DFT results

Formula & Symmetry & lab value & Functional & Result \\
\hline
BaCu4P2 & R-3m & - & r²SCAN & mass density 6.48 g/cm³; energy above the convex hull of competing phases 46 meV atom⁻¹; E$_{coh}$ per atom 3.93 eV/atom; D(E$_{F}$) 0.25 per eV per atom \\
rutile FeF2 & P42/mnm & density 4.28 g/cm³ (rutile) & r2SCAN+U & mass density 4.24 g/cm³; energy above the convex hull of competing phases -193 meV atom⁻¹ \\
BaNiSi$_{2}$ & Cmcm, #63 & - & r²SCAN & mass density 5.13 g/cm³; energy above the convex hull of competing phases 200 meV atom⁻¹; E$_{coh}$ per atom 4.38 eV/atom; D(E$_{F}$) 0.62 per eV per atom \\
ordered In$_{0.2}$Al$_{0.8}$Sb & Imm2, #44 & - & r2SCAN+rVV10 & mass density 4.57 g/cm³; energy above the convex hull of competing phases 3 meV atom⁻¹; E$_{coh}$ per atom 3.39 eV/atom \\
Al$_{2}$Se$_{4}$Te & I4/m, #87 & - & r2SCAN+rVV10 & mass density 4.56 g/cm³; energy above the convex hull of competing phases -2 meV atom⁻¹; E$_{coh}$ per atom 3.69 eV/atom \\
NiScZn & Pnma, #62 & - & r2SCAN+rVV10 & mass density 6.19 g/cm³; energy above the convex hull of competing phases 21 meV atom⁻¹; E$_{coh}$ per atom 4.06 eV/atom; D(E$_{F}$) 0.49 per eV per atom \\
LuNi4B & P6/mmm & - & r2SCAN+rVV10 & mass density 9.95 g/cm³; energy above the convex hull of competing phases -20 meV atom⁻¹; E$_{coh}$ per atom 5.58 eV/atom; D(E$_{F}$) 0.38 per eV per atom \\
B$_{4}$Mn$_{3}$MoW$_{2}$ & Amm2, #38 & - & r²SCAN & mass density 10.88 g/cm³; energy above the convex hull of competing phases 17 meV atom⁻¹; E$_{coh}$ per atom 6.01 eV/atom; D(E$_{F}$) 0.30 per eV per atom \\
AuInMg$_{2}$Te$_{4}$ & I$\bar{4}$2m, #121 & - & r2SCAN+rVV10 & mass density 5.47 g/cm³; energy above the convex hull of competing phases 43 meV atom⁻¹; E$_{coh}$ per atom 3.11 eV/atom \\
Y12SnSi4S28 & P1 & - & r2SCAN+rVV10 & mass density 3.84 g/cm³; E$_{coh}$ per atom 5.45 eV/atom \\
BaPt$_{5}$Si$_{12}$ & C2/m, #12 & - & r²SCAN & mass density 7.87 g/cm³; energy above the convex hull of competing phases 9 meV atom⁻¹; E$_{coh}$ per atom 5.31 eV/atom; D(E$_{F}$) 0.17 per eV per atom \\
NiTa2O6 & P42/mnm & - & r²SCAN & mass density 8.45 g/cm³; energy above the convex hull of competing phases -32 meV atom⁻¹; E$_{coh}$ per atom 6.87 eV/atom \\